Computed values

We ran DFT-LDA on HfVO4 [P21] (remark: doubtful: it includes the strain energy of another functional's geometry) and found that its enthalpy of formation is -3.27 eV/atom. When ZnGeCSe(11-20) surface [R3m] (5.3 Å film) is calculated with vdW-DF2, the calculated direct band gap is 0.462 eV.